Calculated properties

crystal	functional	remark	result
Ga0.25In0.75P/Al0.4375In0.5625P heterojunction, pseudomorphic on GaAs0.875Sb0.125(001)	HSE06 + SOC	-	conduction band lineup (Al0.4375In0.5625P measured from Ga0.25In0.75P) 0.300 eV; valence band lineup (Ga0.25In0.75P measured from Al0.4375In0.5625P) 0.281 eV; calculated energy gap of Ga0.25In0.75P 1.593 eV; calculated energy gap of Al0.4375In0.5625P 2.174 eV
Cd0.9375Hg0.0625S/Mg0.3125Cd0.6875Se heterojunction, pseudomorphic on Cd0.9375Hg0.0625S(001)	HSE06 + SOC	-	conduction band lineup (Mg0.3125Cd0.6875Se measured from Cd0.9375Hg0.0625S) 0.324 eV; valence band lineup (Cd0.9375Hg0.0625S measured from Mg0.3125Cd0.6875Se) -0.386 eV; calculated energy gap of Cd0.9375Hg0.0625S 1.976 eV; calculated energy gap of Mg0.3125Cd0.6875Se 1.914 eV
Ca0.5Ba0.5SnO3/LaScO3 heterojunction, pseudomorphic on Ca0.5Ba0.5SnO3(001)	a dielectric-dependent hybrid + SOC	this method failed a lab check: barrier for electrons	conduction band lineup (LaScO3 measured from Ca0.5Ba0.5SnO3) 2.864 eV
Al0.1875Ga0.8125N/Al0.75Ga0.25N on AlN(0001)	HSE06 + SOC	-	conduction band lineup (Al0.75Ga0.25N measured from Al0.1875Ga0.8125N) 0.732 eV; calculated energy gap of Al0.1875Ga0.8125N 3.693 eV; calculated energy gap of Al0.75Ga0.25N 5.042 eV
In0.0625Al0.9375As0.25Sb0.75/Ga0.1875Al0.8125Sb heterojunction, pseudomorphic on GaSb(001)	HSE06 + SOC	-	conduction band lineup (Ga0.1875Al0.8125Sb measured from In0.0625Al0.9375As0.25Sb0.75) 0.105 eV; valence band lineup (In0.0625Al0.9375As0.25Sb0.75 measured from Ga0.1875Al0.8125Sb) -0.163 eV; calculated energy gap of In0.0625Al0.9375As0.25Sb0.75 1.429 eV; calculated energy gap of Ga0.1875Al0.8125Sb 1.371 eV
KNbO3/AgTaO3 heterojunction, pseudomorphic on SrTiO3(001)	a dielectric-dependent hybrid + SOC	this method failed a lab check: barrier for electrons	conduction band lineup (AgTaO3 measured from KNbO3) 0.872 eV
β-Ga2O3/β-Ga1.25Al0.75O3 heterojunction, pseudomorphic on β-Ga2O3(001)	a dielectric-dependent hybrid + SOC	-	conduction band lineup (β-Ga1.25Al0.75O3 measured from β-Ga2O3) 0.633 eV; calculated energy gap of β-Ga2O3 5.041 eV; calculated energy gap of β-Ga1.25Al0.75O3 5.714 eV
In0.0625Al0.9375N/Al0.8125Ga0.1875N on GaN(0001)	HSE06 + SOC	-	conduction band lineup (Al0.8125Ga0.1875N measured from In0.0625Al0.9375N) 0.003 eV; calculated energy gap of In0.0625Al0.9375N 4.718 eV; calculated energy gap of Al0.8125Ga0.1875N 4.669 eV
GaSb/AlSb0.875As0.125 heterojunction, pseudomorphic on GaSb(001)	HSE06 + SOC	-	conduction band lineup (AlSb0.875As0.125 measured from GaSb) 0.406 eV; valence band lineup (GaSb measured from AlSb0.875As0.125) 0.513 eV; calculated energy gap of GaSb 0.589 eV; calculated energy gap of AlSb0.875As0.125 1.508 eV
Cd0.6875Mg0.3125Se/Zn0.0625Cd0.9375Se on CdSe(001)	HSE06 + SOC	-	conduction band lineup (Zn0.0625Cd0.9375Se measured from Cd0.6875Mg0.3125Se) -0.328 eV; valence band lineup (Cd0.6875Mg0.3125Se measured from Zn0.0625Cd0.9375Se) -0.191 eV; calculated energy gap of Cd0.6875Mg0.3125Se 1.917 eV; calculated energy gap of Zn0.0625Cd0.9375Se 1.398 eV
ZnTe0.1875S0.8125/Hg0.1875Zn0.6875Cd0.125S heterojunction, pseudomorphic on GaAs(001)	HSE06 + SOC	-	conduction band lineup (Hg0.1875Zn0.6875Cd0.125S measured from ZnTe0.1875S0.8125) -0.587 eV; valence band lineup (ZnTe0.1875S0.8125 measured from Hg0.1875Zn0.6875Cd0.125S) 0.522 eV; calculated energy gap of ZnTe0.1875S0.8125 2.313 eV; calculated energy gap of Hg0.1875Zn0.6875Cd0.125S 2.248 eV
Al0.125In0.875As/Ga0.4375In0.5625As heterojunction, pseudomorphic on InAs0.4375P0.5625(110)	HSE06 + SOC	-	conduction band lineup (Ga0.4375In0.5625As measured from Al0.125In0.875As) -0.159 eV; valence band lineup (Al0.125In0.875As measured from Ga0.4375In0.5625As) -0.029 eV; calculated energy gap of Al0.125In0.875As 0.601 eV; calculated energy gap of Ga0.4375In0.5625As 0.413 eV
In0.125Al0.1875Ga0.6875Sb/Ga0.0625Al0.9375Sb heterojunction, pseudomorphic on InAs(110)	HSE06 + SOC	-	conduction band lineup (Ga0.0625Al0.9375Sb measured from In0.125Al0.1875Ga0.6875Sb) 0.220 eV; valence band lineup (In0.125Al0.1875Ga0.6875Sb measured from Ga0.0625Al0.9375Sb) 0.376 eV; calculated energy gap of In0.125Al0.1875Ga0.6875Sb 0.749 eV; calculated energy gap of Ga0.0625Al0.9375Sb 1.345 eV
Al0.3125Ga0.6875As/AlAs0.3125P0.6875 on GaAs(110)	HSE06 + SOC	-	conduction band lineup (AlAs0.3125P0.6875 measured from Al0.3125Ga0.6875As) -0.349 eV; valence band lineup (Al0.3125Ga0.6875As measured from AlAs0.3125P0.6875) 0.616 eV; calculated energy gap of Al0.3125Ga0.6875As 1.719 eV; calculated energy gap of AlAs0.3125P0.6875 1.986 eV
Ba0.5Ca0.5GeO3/NaNbO3 on Ba0.5Ca0.5GeO3(001)	a dielectric-dependent hybrid + SOC	this method failed a lab check: barrier for electrons	conduction band lineup (NaNbO3 measured from Ba0.5Ca0.5GeO3) 0.964 eV
β-AlGa0.75In0.25O3/β-Al0.25In0.25Ga1.5O3 heterojunction, pseudomorphic on β-Ga2O3(010)	a dielectric-dependent hybrid + SOC	-	conduction band lineup (β-Al0.25In0.25Ga1.5O3 measured from β-AlGa0.75In0.25O3) -0.622 eV; calculated energy gap of β-AlGa0.75In0.25O3 5.733 eV; calculated energy gap of β-Al0.25In0.25Ga1.5O3 5.016 eV
InP0.3125As0.6875/InAs heterojunction, pseudomorphic on InAs(110)	HSE06 + SOC	-	conduction band lineup (InAs measured from InP0.3125As0.6875) -0.091 eV; valence band lineup (InP0.3125As0.6875 measured from InAs) -0.085 eV; calculated energy gap of InP0.3125As0.6875 0.475 eV; calculated energy gap of InAs 0.300 eV
Hg0.5Zn0.375Mg0.125S/MgS heterojunction, pseudomorphic on GaAs(001)	HSE06 + SOC	-	conduction band lineup (MgS measured from Hg0.5Zn0.375Mg0.125S) 1.723 eV; valence band lineup (Hg0.5Zn0.375Mg0.125S measured from MgS) 1.119 eV; calculated energy gap of Hg0.5Zn0.375Mg0.125S 1.692 eV; calculated energy gap of MgS 4.534 eV
MgS/GaAs0.6875P0.3125 on GaAs0.6875P0.3125(110)	HSE06 + SOC	this method failed a lab check: barrier for electrons	conduction band lineup (GaAs0.6875P0.3125 measured from MgS) -0.291 eV
GaAs/AlP0.0625As0.9375 heterojunction, pseudomorphic on GaAs(001)	HSE06 + SOC	-	conduction band lineup (AlP0.0625As0.9375 measured from GaAs) 0.066 eV; valence band lineup (GaAs measured from AlP0.0625As0.9375) 0.617 eV; calculated energy gap of GaAs 1.304 eV; calculated energy gap of AlP0.0625As0.9375 1.987 eV
InP/In0.75Al0.25As0.625P0.375 heterojunction, pseudomorphic on InP(001)	HSE06 + SOC	-	conduction band lineup (In0.75Al0.25As0.625P0.375 measured from InP) 0.042 eV; valence band lineup (InP measured from In0.75Al0.25As0.625P0.375) -0.192 eV; calculated energy gap of InP 1.384 eV; calculated energy gap of In0.75Al0.25As0.625P0.375 1.234 eV
In0.5625Al0.4375As0.875Sb0.125/In0.8125Ga0.1875P0.6875Sb0.3125 heterojunction, pseudomorphic on GaSb(001)	HSE06 + SOC	-	conduction band lineup (In0.8125Ga0.1875P0.6875Sb0.3125 measured from In0.5625Al0.4375As0.875Sb0.125) -0.077 eV; valence band lineup (In0.5625Al0.4375As0.875Sb0.125 measured from In0.8125Ga0.1875P0.6875Sb0.3125) -0.157 eV; calculated energy gap of In0.5625Al0.4375As0.875Sb0.125 0.772 eV; calculated energy gap of In0.8125Ga0.1875P0.6875Sb0.3125 0.538 eV
CdSe0.8125S0.1875/Cd0.875Mg0.125S0.4375Se0.5625 heterojunction, pseudomorphic on ZnTe(001)	HSE06 + SOC	-	conduction band lineup (Cd0.875Mg0.125S0.4375Se0.5625 measured from CdSe0.8125S0.1875) 0.175 eV; valence band lineup (CdSe0.8125S0.1875 measured from Cd0.875Mg0.125S0.4375Se0.5625) 0.143 eV; calculated energy gap of CdSe0.8125S0.1875 1.474 eV; calculated energy gap of Cd0.875Mg0.125S0.4375Se0.5625 1.792 eV
Ga0.75Al0.25N/Ga0.375Al0.625N heterojunction, pseudomorphic on GaN(0001)	HSE06 + SOC	-	conduction band lineup (Ga0.375Al0.625N measured from Ga0.75Al0.25N) 0.454 eV; calculated energy gap of Ga0.75Al0.25N 3.683 eV; calculated energy gap of Ga0.375Al0.625N 4.310 eV